r2SCAN meta-GGA predicts that Sm2Sn2O7 in Fd-3m (remark: 4f levels left out) has a theoretical E_g of 3.60 eV.
r2SCAN+rVV10 predicts that SrAg2SiSe4 in I222 has a theoretical E_g of 0.50 eV.
r2SCAN meta-GGA gives MgGaCrS4 in Imma a theoretical E_g of 1.63 eV.
r2SCAN meta-GGA gives yttrium heptatantalate (YTa7O19) in P-6c2 a theoretical E_g of 3.80 eV.
r2SCAN+U predicts that Gd2NiO4 in I4/mmm has a theoretical E_g of 1.78 eV.
r2SCAN meta-GGA predicts that BaAg6F12 in R-3m has a theoretical E_g of 0.13 eV.
r2SCAN+U gives Al2MoF9 in P-3m1 a theoretical E_g of 4.98 eV.
r2SCAN meta-GGA gives SrSc2Si3O10 in P21/m a theoretical E_g of 5.42 eV.